Calculated properties

crystal & system & functional & remark & ΔH(298 K) of reaction [kJ mol⁻¹] \\
\hline
gas-phase reaction Cu(dmap)2 + H2 → CuH(dmap) + Hdmap & dmap: 1-dimethylamino-2-propoxo & ωB97M(2)//PBE0-D3(BJ) & not checked against measurements & 130.3 \\